DFT results

Crystal & Symmetry & Case & Theory & Remark & Result \\
\hline
imidazole adsorbed on Mo(110), with half a layer of O in threefold hollows (2×1) & - & molecular adsorbate, areal density 0.89 nm⁻² & vdW-DF2 & at best metastable, as a reacted form is lower in r2SCAN+rVV10 & shortest N(adsorbate)-Mo(surface) bond length 2.43 Å \\
polar o-HfO$_2$ with 3.12% of the cations replaced by Sr and 1.56% of the O sites left vacant as compensation & - & (111)-oriented film at +2% biaxial strain, single Hf$_{31}$SrO$_{63}$ special quasirandom structure & r2SCAN+rVV10 & - & effective coordination number of strontium 6.3; mean bond distance of Sr to its bonded neighbours 2.450 Å; effective coordination number of hafnium 6.6; mean bond distance of Hf to its bonded neighbours 2.137 Å; effective coordination number of oxygen 3.3; mean bond distance of O to its bonded neighbours 2.139 Å \\
Ru(0001) slab with an ordered (2×2) overlayer of O adatoms in threefold hcp positions (¼ monolayer) & - & surface Ru atom (bonded to O and 9 Ru, and to F of the adsorbate; 1.1 Å below the adsorbate-free surface's top heavy atom) beside intact adsorbed MoF6, areal coverage of 0.99 per square nanometer & PBEsol ΔSCF on r2SCAN+rVV10 geometries & its lab check passed, but had no case like this; partly dissociated, with a bond stretched by over 18% & Ru 3d5/2 binding energy (referenced to the Fermi level, calibrated to one measured line) 280.24 eV; Ru 3d5/2 binding energy shift relative to the substrate peak 0.25 eV \\
AlH(CH$_3$)$_2$I(ads) → Al(CH$_3$)$_2$I(ads) + H(ads) on Al-terminated Al$_3$Ti(110) & - & - & rev-vdW-DF2 & this method missed its lab check; a bond is so stretched that an adsorbate may be little more than its pieces & barrier height from the adsorbed reactant to the transition state 0.14 eV \\
interstitial H near the interface of HfO2/SiO2 on Si(001) & - & 0.7 Å into the Si from interface 1, the upper (001) face of Si against SiO2, bonded to 2 Si at charge +1, bonded to 1 Si at charge -1 & HISS & one site in one model; shallow levels aren't counted & ground-state charge state in the p-type limit (E$_F$ at the Si VBM) 1 e; stable charge state at the Si CBM -1 e \\
gas-phase ion-pair formation e⁻ + ZrMeF3 → ZrF3⁺ + CH3⁻ + e⁻ & - & - & ωB97M-V//ωB97X-D3(BJ) & not checked against measurements & thermodynamic energy threshold E$_{thr}$ at 0 K 11.00 eV \\
wurtzite AlN co-doped with Mg (25% of cation sites) and Ge (25% of cation sites) & - & fully relaxed, single Al$_{24}$Mg$_{12}$Ge$_{12}$N$_{48}$ SQS & r2SCAN+rVV10 & this method missed its lab check & ε$_∞$ perpendicular to c 4.57; high-frequency dielectric constant parallel to the c axis 4.74 \\
an O vacancy near the interface of amorphous HfO2 on amorphous In2O3 & - & 4.2 Å into the amorphous In2O3 from interface 2, at a site bonded to 4 In & HSE & one site in one model; one charge is only metastable; the defect moves or rebonds away from this site; not converged with the cell's size; a lower structure may be missing; this method missed its lab check; includes rebonding & ΔQ = (Σ m$_i$ ΔR_i²)^½ between charge states +2 and 0 32.5 amu^½ Å \\
underdense amorphous InGaZnO$_4$ of density 4.75 g/cm³ & - & In atom (with a share of the trapped electrons; neighbours O at 2.20, 2.22 and 2.22 Å; nearest metal In at 3.24 Å; 2.84 Å from the defect) at interstitial H (charge -1; as a hydroxyl; nearest metals Zn at 2.6 Å, In at 2.8 Å, In at 2.8 Å, Zn at 2.9 Å and Zn at 3.1 Å) & r²SCAN & not checked against measurements; a learned potential made the glass; it may ionize in a larger cell; metals trap two of the electrons, and in HSE06 such forms are almost never as stable as charge +1; without the cell's charged background, about 0.2 eV higher per unit of positive charge; with the core hole its sign may differ & ΔE$_B$(In 1s, initial state) with respect to the pristine-film In average -0.46 eV; initial-state chemical shift of the In 1s XPS binding energy from the same atom's defect-free value 0.00 eV \\
gaseous GeCl2(NEt2) & - & name: dichloro(diethylamido)germanium & ωB97X-D3(BJ) & - & zero-point vibrational energy 3.886 eV \\
the reaction Al(CH3)2Cl* → Al(CH3)2* + Cl* on Al-terminated γ-TiAl(110) precovered with 8.8 Cl per nm² & - & 1.37 nm² cell & r2SCAN+rVV10//rev-vdW-DF2 & the same calculation in rev-vdW-DF2 missed its lab check on clean surfaces' barriers; the surface itself rearranges; the layer rearranges into a lower form than its reference; an adsorbed state may be short-lived; the barrier may be far too high, as the path may not begin at the reactant's lowest pose; counts from the reactant's rearranged layer; the search may have missed a lower arrangement of the layer; may include a further rebuilding of the surface; the layer is metastable; getting through the layer probably has a higher barrier; the slab's lower magnetic state isn't used & barrier height from the adsorbed reactant to the transition state 0.98 eV \\
first transition state in the aqueous cleavage of the Si-O bond of SiH2(OSiH3)-OSiH3 (a cluster model of hydrogen silsesquioxane) by HF & - & 3 further explicit waters, etchant at 1 mol/L, associative path; at this point: Si-F forms and 2 H transfers & B3LYP-D4/C-PCM & - & r(Si–O_leaving) 1.696 Å; imaginary frequency (absolute value) 488 cm^-1; Si-F distance (forming bond) 1.903 Å; attack angle relative to the bond to the leaving group 87 deg \\
gas-phase addition Nb((CH3)3CN)(N(CH3)2)3 + H2 → NbH((CH3)3CNH)(N(CH3)2)3 & - & - & transition-state theory with Eckart tunneling on r2SCAN-D4//ωB97X-D3(BJ) & not checked against measurements; may be far slower at low pressure & decadic logarithm of the reaction rate constant in cm³ per molecule per second at 100 °C in the high-pressure limit -27.2; decadic logarithm of the reaction rate constant in cm³ per molecule per second at 200 °C in the high-pressure limit -24.1; decadic logarithm of the reaction rate constant in cm³ per molecule per second at 300 °C in the high-pressure limit -22.0; decadic logarithm of the reaction rate constant in cm³ per molecule per second at 400 °C in the high-pressure limit -20.5 \\
reaction Al(N(CH3)2)2(iPr-amd)* → Al(N(CH3)2)(iPr-amd)* + N(CH3)2* on Al/Ni-terminated NiAl(110) & - & iPr-amd: N,N'-diisopropylacetamidinate & RPBE//rev-vdW-DF2 & - & apparent activation energy relative to the gas-phase reactant 0.81 eV \\
a-SiOC with 9% C and no H, with a single Ru interstitial & - & charge q = -1, E$_F$ − E$_{VBM}$ = E$_g$/2, mean of the per-cell minimum-energy sites & PBEsol on r2SCAN geometries & not checked against measurements; the glass is a bond-switching model & E$_{sol}$ vs. bulk Ru 4.41 eV; insertion energy relative to an isolated Ru atom -3.36 eV \\
amorphous SiO$_2$ surface bearing 4.1 OH per square nanometer & - & etch step (*O)2SiF2 + CF4(g) → (*O)SiF3 + *OCF3 (CF4 breaking the Si-O back bond; once the site has reacted with 1 HF), central Si with r(Si–F) = 1.57, 1.58 Å and r(Si–O) = 1.60, 1.61 Å before reaction, scissile bond 1.61 Å, A$_{cell}$ = 1.45 nm² & r2SCAN+rVV10 & one patch of a glass that a learned potential made; one site of one small amorphous model; the surface is metastable, as it has a lower form; charges from the smooth valence density & overall Bader (AIM) charge on the atoms of gas-phase origin at the TS geometry 0.00 e; total Bader charge Q of the gas-derived atoms in the adsorbed-product structure -0.27 e \\
C2H6 adsorbed on Ir(211) & - & - & r2SCAN+rVV10//rev-vdW-DF2 & the same calculation in rev-vdW-DF2 missed its lab check & adsorption energy (negative values indicate binding) -0.57 eV; formation energy with CH$_4$(g) and H$_2$(g) as reference states 0.24 eV \\
amorphous HfO$_2$ bearing 6.7 OH groups per square nanometer & - & F atom (bonded to N; one of 3 alike) of intact adsorbed NF3, areal coverage of 0.84 per square nanometer & r2SCAN+rVV10 & one small patch, and a learned potential made the glass & F–N bond length 1.37 Å; vertical offset Δz from the highest non-H atom of the pre-adsorption surface -0.1 Å \\
gaseous Ti(NMe2)3(SMe) & - & - & PBE0-D3(BJ) & - & dipole moment 2.53 D; highest occupied molecular orbital (HOMO) energy -5.93 eV; theoretical E$_{LUMO}$ − E$_{HOMO}$ 5.08 eV; ZPVE 746.0 kJ/mol; entropy at 298 K and standard pressure 597 J/(mol K); ω of the strongest IR band (harmonic) 2976 cm^-1 \\
gas-phase dissociative ionisation to a cation made up of loosely bound fragments (GeH$_2$(OH) + e⁻ → GeH$_2$⁺ + OH + 2e⁻) & - & - & ωB97M-V//ωB97X-D3(BJ) & not checked against measurements & thermodynamic energy threshold E$_{thr}$ at 0 K 11.81 eV \\
TaCl$_5$ on non-crystalline Al$_2$O$_3$ with 7.2 F per nm² & - & molecular adsorbate, areal density 0.90 nm⁻² & r2SCAN+rVV10 & one small patch, and a learned potential made the glass; the surface is metastable, as it has a lower form; a bond of the surface opens & net Bader charge of the adsorbate -0.35 e; ΔE$_{vac}$ on adsorption -0.08 eV \\
CH$_2$CH(a) → CH$_2$(a) + CH(a), CoAl(110), Al/Co termination & - & - & rev-vdW-DF2 & not checked against measurements & ΔE of reaction with adsorbates at infinite separation 0.18 eV \\
gas-phase Br-loss channel [AsH$_2$Br]⁺ → [AsH$_2$]⁺ + Br & - & - & ωB97M-V//ωB97X-D3(BJ) & not checked against measurements & dissociation energy D_0 2.19 eV \\
the reaction CNH2* → NH2* + C* on Si-terminated Mo3Si(110) & - & - & rev-vdW-DF2 & - & C-N bond length in the transition state (breaking bond) 1.98 Å; modulus of the imaginary harmonic frequency of the transition structure on a rigid slab 351 cm^-1; net Bader charge on the adsorbate in the activated complex -1.45 e; zero-point energy correction to the forward activation energy -0.10 eV \\
H/Si(001)-(2×1), H-covered everywhere but the reaction site & - & reaction SiH2Cl* + H* → SiH2* + HCl(g) (elimination from an adsorbed fragment; the group's Cl leaves with the other site's H, and its Si atom bonds to that site) at neighbouring atoms of two dimers in one row (Ge-SiH2Cl and Ge-H), 2.36 nm² surface cell & ωB97M-V//r2SCAN+rVV10 with a CCSD(T) cluster correction & not checked against measurements & activation barrier relative to the start of the reaction pathway 3.07 eV; reverse activation barrier measured from the adsorbed final state 1.33 eV \\
gas-phase dissociative electron attachment e⁻ + Nb(NEt2)2 → Nb(NEt2) + NEt2⁻ & - & - & ωB97M-V//ωB97X-D3(BJ) & not checked against measurements & thermodynamic energy threshold E$_{thr}$ at 0 K 3.01 eV \\
the reaction SiH2OCH(CH2N(CH3)2)(CH3)* → dmap* + SiH2* on Ni/Si-terminated NiSi(111) & - & dmap: 1-dimethylamino-2-propoxide & rev-vdW-DF2 & - & O-Si bond length in the transition state (breaking bond) 2.24 Å; modulus of the imaginary harmonic frequency of the transition structure on a rigid slab 124 cm^-1; net Bader charge on the adsorbate in the activated complex -0.44 e; zero-point energy correction to the forward activation energy -0.03 eV \\
gaseous Zr(SiMe3)Cl3 & - & name: trichloro(trimethylsilyl)zirconium & binary-encounter-Bethe (BEB) theory on Hartree-Fock orbitals with an ωB97M-V threshold & not checked against measurements; Hartree-Fock's electronic state may differ from DFT's & Maxwellian electron-impact ionization rate coefficient at T$_e$ = 2 eV 5.8e-16 m³/s; Maxwellian electron-impact ionization rate coefficient at T$_e$ = 3 eV 4.7e-15 m³/s; Maxwellian electron-impact ionization rate coefficient at T$_e$ = 5 eV 3.2e-14 m³/s; Maxwellian electron-impact ionization rate coefficient at T$_e$ = 10 eV 1.7e-13 m³/s \\
CaHgPb & P63/mmc & r2SCAN structure & r2SCAN + SOC + Boltzmann transport with a constant mean free path & the same calculation in r2SCAN missed its lab check & Hall carrier concentration n$_H$ at 295 K (from the magnitude of the mean R$_H$) 1.41 ×10²² cm⁻³; μ$_H$/λ at 295 K (mean free path λ in nm) 1.57 cm²/(V s) \\
gas-phase reaction ZrCpCl3 → ZrCpCl2 + Cl & - & - & optB88-vdW//PBE0-D3(BJ) & not checked against measurements & enthalpy of reaction at 298 K 463.1 kJ/mol \\
an antiparallel bilayer of SnSe2 on HfSe2 in AbC AcB stacking & - & sites lettered from the bottom, anions in capitals, strained to a common lattice & LDA & not checked against measurements & valence band edge referenced to the upper vacuum level -5.665 eV; conduction band minimum relative to the top vacuum level -5.368 eV \\
gas-phase reaction Ru(dmp)2 → Ru(dmp) + dmp & - & dmp: 3-dimethylaminopropyl & a collision-limit estimate on r2SCAN-D4//PBE0-D3(BJ) & not checked against measurements; a ground state's spin is unsure & upper bound on log10(k∞/s⁻¹) at 200 °C -18.6; upper bound on log10(k∞/s⁻¹) at 300 °C -11.4; upper bound on log10(k∞/s⁻¹) at 400 °C -6.3 \\